Task: estimate the hybrid DFT (HSE06) result for chalcopyrite-type ZnSnSb2.
Answer: formation energy -0.12 eV/atom